Q: What does PET-MAD-S 1.6 (machine-learned potential) give for tetragonal ordered Sc₀.₅Al₀.₅N (P4̄m2) (at 4.5 gigapascals)?
A: The volume per atom is 12 Å^3/atom.